Crystal	Space group	System	Theory	Volume per atom [Å3/atom]
orthorhombic TiSiO$_{4}$	Cmmm	(010)-plane biaxial strain: -0.8%	GGA-PBE	9.2